ωB97X-D3(BJ) predicts that the transition state of the gas-phase reaction MoH2Cp2 + Si(OCH3)(OSiH3)3 → MoH(CH3O)Cp2 + SiH(OSiH3)3 (singlet path; second reactant: a molecular model of a methoxy group; surface modeled: silica) has a forming Si–H bond length of 1.56 Å and a Mayer bond order of the incipient Si···H bond of 0.72. B3LYP-D4/C-PCM gives the intermediate in the aqueous oxidation of the Si-H bond of Si(SiH3)3-H (a cluster model of silicon) by HO2⁻ (2 further explicit waters, etchant at 1 mol/L, multistep oxidation; at this point: adduct) a Si–H distance to the leaving group of 1.600 Å, a new-bond length d(Si–O) of 1.897 Å and a bond angle between the newly attached and departing groups of 174 degrees. ωB97X-D3(BJ) gives the product complex of the gas-phase ligand exchange SiH2(CH3)(N(CH3)2) + Al(CH3)3 → SiH(CH3)2(N(CH3)2) + AlH(CH3)2 (singlet) a d(Si–H) for the bond broken by the reaction of 3.09 Å, a silicon-hydrogen bond order from Mayer analysis for the bond that the reaction breaks of 0.02, a d(Al–C) for the bond broken by the reaction of 3.54 Å, an aluminum-carbon bond order from Mayer analysis for the bond that the reaction breaks of 0.00, a Si–C distance (bond formed in the reaction) of 1.86 Å and a Mayer bond order for the silicon–carbon bond established in the course of the reaction of 1.16. B3LYP-D4/C-PCM predicts that the transition state in the aqueous oxidation of the Si-H bond of Si(CH3)3-H (a cluster model of hydrogen-rich SiC or SiCO) by peracetic acid (3 further explicit waters, etchant at 1 mol/L, one-step oxidation; at this point: Si-O forms, H-O forms, Si-H breaks, O-O breaks and 2 H transfers) has a Si–H distance to the leaving group of 1.578 Å, a modulus of the imaginary frequency ω_i of 736 cm^-1, a forming Si–O bond distance of 2.983 Å and an angle of the bond being formed to the leaving-group bond of 8 degrees. B3LYP-D4/C-PCM predicts that the first transition state in the aqueous oxidation of the Si-H bond of Si(OSiH3)(SiH3)2-H (a cluster model of silicon's native oxide) by H2O2 with HF (3 further explicit waters, etchant at 1 mol/L, its parts already together, multistep oxidation; at this point: Si-O forms and 3 H transfers) has a Si–H distance to the leaving group of 1.489 Å, a modulus of the imaginary frequency ω_i of 139 cm^-1, a forming Si–O bond distance of 1.890 Å and an angle of the bond being formed to the leaving-group bond of 89 degrees. B3LYP-D4/C-PCM gives the second transition state in the aqueous cleavage of the Si-H bond of SiH(GeH3)(OH)-H (a cluster model of SiGe) by OH⁻ (3 further explicit waters, etchant at 1 mol/L, associative path; at this point: Si-H breaks) a Si–H distance to the leaving group of 2.265 Å and a modulus of the imaginary frequency ω_i of 221 cm^-1. ωB97X-D3(BJ) gives the gas-phase oxidative-addition pathway from Pt(CH₂CHCH₂)₂ + SiHCl₃ to PtH(CH₂CHCH₂)₂(SiCl₃) an internuclear distance R(Si-H) of the ruptured bond in the reaction product of 2.49 Å, a Mayer bond order of the broken Si-H bond in the product of 0.14, a Pt-Si distance in the product (new bond) of 2.27 Å, a Mayer bond order of the product's new platinum–silicon bond of 0.87, a Pt-H distance in the product (new bond) of 1.58 Å and a Mayer bond order of the product's new platinum–hydrogen bond of 0.78. B3LYP-D4/C-PCM gives the transition state in the aqueous cleavage of the Si-H bond of Si(SiH3)3-H (a cluster model of silicon) by HF (no further explicit waters, etchant at 1 mol/L, direct path with no adduct; at this point: Si-F forms, Si-H breaks and H transfer) a Si–H distance to the leaving group of 1.730 Å, a modulus of the imaginary frequency ω_i of 745 cm^-1, a forming Si–F bond distance of 2.169 Å and an angle of the bond being formed to the leaving-group bond of 69 degrees. B3LYP-D4/C-PCM gives the first intermediate in the aqueous cleavage of the Si-H bond of Si(SiH3)F2-H (a cluster model of silicon) by acid hydrolysis with H3O⁺ (3 further explicit waters, etchant at 1 mol/L, associative path; at this point: adduct) a Si–H distance to the leaving group of 1.472 Å, a new-bond length d(Si–O) of 2.193 Å and a bond angle between the newly attached and departing groups of 80 degrees. B3LYP-D4/C-PCM predicts that the third intermediate in the aqueous oxidation of the Si-H bond of SiH(NH2)2-H (a cluster model of hydrogen-rich nitride or polysilazane) by HO2⁻ (3 further explicit waters, etchant at 1 mol/L, multistep oxidation; at this point: adduct) has a Si–H distance to the leaving group of 1.537 Å. B3LYP-D4/C-PCM predicts that the first transition state in the aqueous cleavage of the Si-H bond of Si(SiH3)3-H (a cluster model of silicon) by F⁻ (2 further explicit waters, etchant at 1 mol/L, associative path; at this point: Si-F forms) has a Si–H distance to the leaving group of 1.487 Å, a modulus of the imaginary frequency ω_i of 90 cm^-1, a forming Si–F bond distance of 2.135 Å and an angle of the bond being formed to the leaving-group bond of 82 degrees. ωB97X-D3(BJ) predicts that the gas-phase oxidative addition NbHCp2 + SiH4 → NbH2(SiH3)Cp2 has an internuclear distance R(Si-H) of the ruptured bond in the reaction product of 3.66 Å, a Mayer bond order of the broken Si-H bond in the product of 0.00, a Nb-Si distance in the product (new bond) of 2.55 Å, a Mayer bond order of the product's new niobium–silicon bond of 0.87, a Nb-H distance in the product (new bond) of 1.73 Å and a Mayer bond order of the product's new niobium–hydrogen bond of 0.87. B3LYP-D4/C-PCM predicts that the first transition state in the aqueous cleavage of the Si-H bond of SiH(GeH3)(OH)-H (a cluster model of SiGe) by water (3 further explicit waters, in pure water, associative path; at this point: Si-O forms and 2 H transfers) has a Si–H distance to the leaving group of 1.487 Å, a modulus of the imaginary frequency ω_i of 665 cm^-1, a forming Si–O bond distance of 1.797 Å and an angle of the bond being formed to the leaving-group bond of 95 degrees. ωB97X-D3(BJ) gives the transition state of the gas-phase protolysis SiH(N(CH3)2)3 + HCOOH → Si(N(CH3)2)3(OCHO) + H2 (singlet path) a r(Si–H) for the bond being broken of 1.64 Å, a bond order (Mayer) of the Si–H bond undergoing cleavage of 0.54, a r(H–O) for the bond being broken of 1.10 Å, a bond order (Mayer) of the H–O bond undergoing cleavage of 0.62, a forming Si–O bond length of 1.98 Å and a Mayer bond order of the incipient Si···O bond of 0.59. B3LYP-D4/C-PCM gives the first transition state in the aqueous oxidation of the Si-H bond of Si(OH)-H on an edge of a ten-atom cage cut from silicon and capped with H, as on a (100) face (a cluster model of silicon) by peracetic acid with HF (3 further explicit waters, etchant at 1 mol/L, its parts already together, multistep oxidation; at this point: Si-O forms and 2 H transfers) a Si–H distance to the leaving group of 1.480 Å, a modulus of the imaginary frequency ω_i of 410 cm^-1, a forming Si–O bond distance of 2.231 Å and an angle of the bond being formed to the leaving-group bond of 79 degrees. ωB97X-D3(BJ) gives the reactant complex of the gas-phase oxidative addition Rh(MeCp) + SiHCl3 → RhH(SiCl3)(MeCp) (triplet) a d(Si–H) for the bond broken by the reaction of 1.47 Å, a silicon-hydrogen bond order from Mayer analysis for the bond that the reaction breaks of 0.93, a Rh–Si distance (bond formed in the reaction) of 2.42 Å, a Mayer bond order for the rhodium–silicon bond established in the course of the reaction of 0.55, a Rh–H distance (bond formed in the reaction) of 3.05 Å and a Mayer bond order for the rhodium–hydrogen bond established in the course of the reaction of 0.00.